{"formula": "hydroxylated m-ZrO2(-111) slab with 4.5 bridge-bonded OH per nm² of surface", "case": "Hf atom (bonded to 6 C and 2 Cl, and to 2 O of the surface) of intact adsorbed HfCp2Cl2, surface coverage 0.75 nm⁻²", "xc": "r²SCAN+rVV10", "remark": "partly dissociated, with a bond stretched by over 18%; at best metastable, as a reacted form is lower; a bond of the surface opens", "shortest Hf–C bond [Å]": 2.42, "length of the longest hafnium–carbon bond [Å]": 2.54, "shortest Hf–Cl bond [Å]": 2.49, "length of the longest hafnium–chlorine bond [Å]": 2.62, "smallest r(Hf–O) to a substrate atom [Å]": 2.14, "maximum Hf–O bond distance to the substrate [Å]": 2.23}